Simulation summary

Within MACE-MPA-0 (machine-learned potential), ordered ScCo2Mg0.5Zn0.5 (Amm2, No. 38) is found to have a transverse speed of sound in a polycrystal of 2.864 km/s and an elastic Debye temperature of 396.2 K.

Within MACE-MPA-0 (machine-learned potential), Ca3GeNi7Si (R3m, No. 160) is found to have a transverse speed of sound in a polycrystal of 2.733 km/s and an elastic Debye temperature of 365.9 K.

Within rigid-ion Morse (force field), BaSr5Ti4O14 (Cmmm) is found to have a transverse speed of sound in a polycrystal of 3.563 km/s and an elastic Debye temperature of 499.3 K.

ordered Cs0.5Rb0.5NaSe0.25S0.75 (I4mm, No. 107) was studied in MACE-MPA-0 (machine-learned potential), where its transverse speed of sound in a polycrystal equals 1.895 km/s and its elastic Debye temperature equals 200.5 K.

Within PET-MAD-S 1.6 (machine-learned potential), Mg6SSe2Te3 (P31m, No. 157) is found to have a transverse speed of sound in a polycrystal of 2.104 km/s and an elastic Debye temperature of 228.5 K.

ordered Nb2MoSi0.5Ge1.5 (Amm2, No. 38) was studied in r2SCAN, where its transverse speed of sound in a polycrystal equals 3.621 km/s and its elastic Debye temperature equals 476.1 K.

Within MACE-MPA-0 (machine-learned potential), Zn2CuAg12 (Immm) is found to have a transverse speed of sound in a polycrystal of 1.513 km/s and an elastic Debye temperature of 196.9 K.

ordered Y2HfAs2.5P0.5 (Cm, No. 8) was studied in PET-OMat-S (machine-learned potential), where its transverse speed of sound in a polycrystal equals 2.876 km/s and its elastic Debye temperature equals 336.4 K.